DFT results

tetragonal BaScAg2Sb4 in P4mm
functional: LDA
ρ_calc: 7.389 g/cm³
avg. NN distance rNN: 2.958 Å
lattice parameter along the a axis: 4.328 Å
lattice parameter c: 10.62 Å
average nearest-neighbor distance at the 12-coordinate Sc site: 3.154 Å

SrCoSO in Cmcm
functional: PBE
remark: not the ground state
ρ_calc: 4.669 g/cm³
avg. NN distance rNN: 2.217 Å
lattice parameter along the a axis: 3.824 Å
b-axis length: 12.32 Å
lattice parameter c: 5.874 Å
average nearest-neighbor distance at the 10-coordinate Sr site: 2.987 Å

rock-salt ZnTe in Fm-3m
functional: PBEsol
ρ_calc: 7.117 g/cm³
avg. NN distance rNN: 2.824 Å
lattice parameter along the a axis: 5.647 Å
average nearest-neighbor distance at the 6-coordinate Zn site: 2.824 Å
experiment: ZnTe (F-43m): density 5.636 g/cm³ (300 K)

rhombohedral YTlO3 in R32
functional: PBEsol
ρ_calc: 7.841 g/cm³
avg. NN distance rNN: 2.219 Å
lattice parameter along the a axis: 5.720 Å
lattice parameter c: 15.30 Å
average nearest-neighbor distance at the 6-coordinate Tl site: 2.305 Å